DFT results

[DFT-r2SCAN] Ba2AgAu4In3 [#115]: ε2 at 0.5 eV excluding the intraband (Drude) term = 57, ε2 at 0.75 eV excluding the intraband (Drude) term = 38, ε2 at 1 eV excluding the intraband (Drude) term = 33, ε2 at 1.25 eV excluding the intraband (Drude) term = 27, ε2 at 1.5 eV excluding the intraband (Drude) term = 23, ε2 at 2 eV excluding the intraband (Drude) term = 14
[DFT-r2SCAN] La3WC3 [#63]: ε2 at 3 eV excluding the intraband (Drude) term = 9.6, ε2 at 5 eV excluding the intraband (Drude) term = 6.7
[DFT-r2SCAN] Y2Pt3AgGa4 [P-4m2]: ε2 at 0.5 eV excluding the intraband (Drude) term = 92, ε2 at 0.75 eV excluding the intraband (Drude) term = 61, ε2 at 1 eV excluding the intraband (Drude) term = 40, ε2 at 1.25 eV excluding the intraband (Drude) term = 29, ε2 at 1.5 eV excluding the intraband (Drude) term = 20, ε2 at 2 eV excluding the intraband (Drude) term = 11
[DFT-r2SCAN] TiVMoRh [#216]: ε2 at 0.5 eV excluding the intraband (Drude) term = 53, ε2 at 0.75 eV excluding the intraband (Drude) term = 64, ε2 at 1 eV excluding the intraband (Drude) term = 59, ε2 at 1.25 eV excluding the intraband (Drude) term = 53, ε2 at 1.5 eV excluding the intraband (Drude) term = 51, ε2 at 2 eV excluding the intraband (Drude) term = 45
[DFT-r2SCAN] Y6RuS4 [#63]: ε2 at 0.5 eV excluding the intraband (Drude) term = 67, ε2 at 0.75 eV excluding the intraband (Drude) term = 51, ε2 at 1 eV excluding the intraband (Drude) term = 36, ε2 at 1.25 eV excluding the intraband (Drude) term = 21, ε2 at 1.5 eV excluding the intraband (Drude) term = 12, ε2 at 2 eV excluding the intraband (Drude) term = 8.9
[r2SCAN+rVV10] Y2NiSb4 [#115]: ε2 at 3 eV excluding the intraband (Drude) term = 11, ε2 at 5 eV excluding the intraband (Drude) term = 8.9
[DFT-r2SCAN] Zr3Ir2CuGa2Al [#38]: ε2 at 3 eV excluding the intraband (Drude) term = 16, ε2 at 5 eV excluding the intraband (Drude) term = 12
[DFT-r2SCAN] Ca4RhAu [#15]: ε2 at 0.5 eV excluding the intraband (Drude) term = 60, ε2 at 0.75 eV excluding the intraband (Drude) term = 41, ε2 at 1 eV excluding the intraband (Drude) term = 30, ε2 at 1.25 eV excluding the intraband (Drude) term = 25, ε2 at 1.5 eV excluding the intraband (Drude) term = 19, ε2 at 2 eV excluding the intraband (Drude) term = 10
[DFT-r2SCAN] AlSnS2 [#166]: ε2 at 0.5 eV excluding the intraband (Drude) term = 4.7, ε2 at 0.75 eV excluding the intraband (Drude) term = 4.7, ε2 at 1 eV excluding the intraband (Drude) term = 4.2, ε2 at 1.25 eV excluding the intraband (Drude) term = 3.8, ε2 at 1.5 eV excluding the intraband (Drude) term = 7.3, ε2 at 2 eV excluding the intraband (Drude) term = 7.6
[DFT-r2SCAN] YRh7 [#225]: ε2 at 3 eV excluding the intraband (Drude) term = 12, ε2 at 5 eV excluding the intraband (Drude) term = 9.0
[DFT-r2SCAN] Ca2Au4InGe3 [#115]: ε2 at 3 eV excluding the intraband (Drude) term = 12, ε2 at 5 eV excluding the intraband (Drude) term = 6.5
[DFT-r2SCAN] Sc3Au [#71]: ε2 at 3 eV excluding the intraband (Drude) term = 8.7, ε2 at 5 eV excluding the intraband (Drude) term = 4.4